Simulation summary

formula, space group, case, theory, result
LuCuNBr, P3m1, -, GGA-PBEsol, E_form -1.05 eV/atom
Ge4SSeTe2, -, "two-dimensional (2D) nanosheet, ε_biax = +2% in plane", HSE06@PBE, E_vac − E_CBM 3.63 eV
In3Ga2AlAs6, "P3m1, No. 156", -, PET-OMat-S (machine-learned potential), bulk modulus 52 GPa
Mg2SnGeO6, "R3, No. 146", at 4 GPa, rigid-ion Morse (force field), atomic volume 10.4 Å³ per atom